First-principles data

When SrPdBr6 (No. 148) is calculated with r²SCAN, the V/N is 30.8 Å3/atom.

When AlBAs2 (No. 8) is calculated with GGA-PBEsol, the V/N is 18.1 Å3/atom.